First-principles data

Ca2FeO4 [P21/c]
functional: r2SCAN+U
crystal density: 3.97 g/cm^3

Hg5Ga2Ge2Se11 [P1]
functional: r²SCAN
crystal density: 6.35 g/cm^3
decomposition energy (negative if stable): 38 meV per atom
E_coh: 2.53 eV per atom

PbBO3 [R-3]
functional: r²SCAN
crystal density: 6.88 g/cm^3
E_coh: 5.37 eV per atom

CaBe2P2 [P-3m1]
functional: r²SCAN
crystal density: 2.49 g/cm^3
decomposition energy (negative if stable): -120 meV per atom
E_coh: 4.15 eV per atom